Simulation summary

Compound & Case & Theory & Remark & Trap energy E$_{T}$ − E$_{v}$ in GaAs band-edge reference, vertical transition 0 → +1 [eV] & E(q = +1, geometry of q = 0) − E(q = +1, relaxed geometry) [eV] & ΔQ (+1/0) [amu^½ Å] \\
\hline
H interstitial adjacent to the Ga-terminated GaAs(001)/HfO$_{2}$ interface & 0.7 Å into the amorphous HfO2 from interface 2, the lower cation-terminated (001) face of GaAs against HfO2, bonded to 1 O at charge +1, bonded to 1 O at charge -1 & HSE06 & one site in one model; one charge is only metastable; the H stays a proton, with its electrons on the stack's own atoms; this method missed its lab check & 1.28 & 0.58 & 5.4 \\